At the PBE level, the strontium aluminum hafnium oxide SrAl₂HfO₆ [P4/mmm] shows an elastic constant C13 of 106.5 GPa, an elastic constant C33 of 347.1 GPa, an elastic constant C44 of 141.3 GPa, a Poisson's ratio (Hill average) of 0.224, a longitudinal speed of sound in a polycrystal of 7.368 km/s and a transverse speed of sound in a polycrystal of 4.396 km/s.
At the PBEsol level, dhcp Pd [P6₃/mmc] shows an elastic constant C13 of 153.4 GPa, an elastic constant C33 of 304.8 GPa and an elastic constant C44 of 42.13 GPa.
According to PBE, TiNbRu2 [P4/mmm] has an elastic constant C13 of 181.7 GPa, an elastic constant C33 of 309.9 GPa, an elastic constant C44 of 85.02 GPa, a Poisson's ratio (Hill average) of 0.335, a longitudinal speed of sound in a polycrystal of 6.026 km/s and a transverse speed of sound in a polycrystal of 3.000 km/s.
According to GFN1-xTB (tight binding), SnSi4Ge5 [I-4] has an elastic constant C13 of 58.75 GPa, an elastic constant C33 of 112.7 GPa, an elastic constant C44 of 44.77 GPa, a Poisson's ratio (Hill average) of 0.294, a Vickers hardness (empirical estimate) of 5.497 GPa and a longitudinal speed of sound in a polycrystal of 5.495 km/s.
At the PBEsol level, ordered CdSe₀.₅Te₀.₅ [R3̄m] shows an elastic constant C13 of 48.60 GPa, an elastic constant C33 of 93.02 GPa, an elastic constant C44 of 31.95 GPa, a Poisson's ratio (Hill average) of 0.323, a longitudinal speed of sound in a polycrystal of 3.641 km/s and a transverse speed of sound in a polycrystal of 1.861 km/s.
According to PBE+D3(BJ), ScLuO₂I₂ [P4mm] has an elastic constant C13 of 11.58 GPa, an elastic constant C33 of 36.91 GPa, an elastic constant C44 of 10.26 GPa and a Poisson's ratio (Hill average) of 0.243.
According to r2SCAN+D3(BJ), MoWS₂Se₂ [P6̄m2] has an elastic constant C13 of 10.67 GPa, an elastic constant C33 of 54.02 GPa and an elastic constant C44 of 17.31 GPa.
According to PBE+D3(BJ), ordered In₀.₅Ga₀.₅Se [R3m] has an elastic constant C13 of 12.14 GPa, an elastic constant C33 of 35.86 GPa, an elastic constant C44 of 11.09 GPa and a Poisson's ratio (Hill average) of 0.249.